Calculations on TiS2 (0001) with a NiSi2 (111) overlayer with r2SCAN+rVV10 yield a shortest distance across of 2.31 Å and an interface dipole of -1.04 eV.
With r2SCAN+rVV10, we obtain for cubic C (110) with a Ta5Ge3 (110) overlayer a shortest distance across of 1.96 Å.
Calculations on SnSe (010) [Cmcm] with a Ta (110) overlayer with r2SCAN+rVV10 yield a shortest distance across of 2.53 Å and an interface dipole of 0.716 eV.
Calculations on ZnTe (110) with a Cu (110) overlayer with r2SCAN+rVV10 yield a shortest distance across of 2.45 Å and an interface dipole of 0.285 eV.
Calculations on KTbS2 (10-14) with a LaCu2 (10-10) overlayer with r2SCAN+rVV10 yield a shortest distance across of 2.21 Å and an interface dipole of 1.16 eV.
With r2SCAN+rVV10, we obtain for CdP2 (100) with a CuAu3 (110) overlayer a shortest distance across of 2.34 Å and an interface dipole of 0.881 eV.
Calculations on As2Se3 (010) with a Sc3InN (110) overlayer with r2SCAN+rVV10 yield a shortest distance across of 2.56 Å and an interface dipole of -2.59 eV.
Calculations on MgAl2Se4 (0001) with a TaB2 (0001) overlayer with r2SCAN+rVV10 yield a shortest distance across of 2.61 Å and an interface dipole of 1.34 eV.
Calculations on Cu2ZnGeS4 (001) with an YbHg (100) overlayer with r2SCAN+rVV10 yield a shortest distance across of 2.80 Å and an interface dipole of -0.726 eV.
Calculations on SiO2 (110) [I-42d] with an AlAs (100) overlayer with r2SCAN+rVV10 yield a shortest distance across of 1.75 Å and an interface dipole of -0.719 eV.
Calculations on BaSrTi2O6 (110) [perovskite (100)] with a Cr3C2 (001) overlayer with r2SCAN+rVV10 yield a shortest distance across of 1.97 Å and an interface dipole of 0.417 eV.
With r2SCAN+rVV10, we obtain for orthorhombic BaTiO3 (100) with a CoSi (100) overlayer a shortest distance across of 1.70 Å and an interface dipole of 0.341 eV.
Calculations on SrCaSi (001) with a Ti3AlC (100) overlayer with r2SCAN+rVV10 yield a shortest distance across of 2.48 Å and an interface dipole of 2.18 eV.
With r2SCAN+rVV10, we obtain for LaCuO2 (01-12) with a PdCu3 (100) overlayer a shortest distance across of 1.98 Å and an interface dipole of 1.81 eV.
Calculations on Ca4P2O (001) with a Nb (110) overlayer, fit 2 with r2SCAN+rVV10 yield a shortest distance across of 2.65 Å and an interface dipole of 2.77 eV.
Calculations on P63/mmc Zr(0001) on Pbcm PbO(100) with r2SCAN+rVV10 yield a shortest distance across of 2.04 Å and an interface dipole of 1.53 eV.